Computed values

* FeNaRb2F6 elpasolite: PBE+U max. atomic spin moment ms 4.420 μB
* TiMo2PtS8 [P3m1], +1% biaxial strain in the (0001) plane: GFN1-xTB (tight binding) (remark: doubtful: it relaxed to a cell whose proportions differ from the given one's by over 8%) DOS within ~0.4 eV of EF 0.509 states/eV per atom, total energy per atom referenced to zero strain 1.438 meV per atom, mean in-plane stress σ∥ (positive = tensile) 1.384 GPa
* InGaNSb [P2221]: MACE-MPA-0 (machine-learned potential) (remark: doubtful: it relaxed to a cell whose proportions differ from the given one's by over 8%) mean atomic volume 22 A^3/atom
* wurtzite carborundum, starting from the wurtzite structure: GGA-PBEsol total-energy difference E − E_R3m 3.06 meV per atom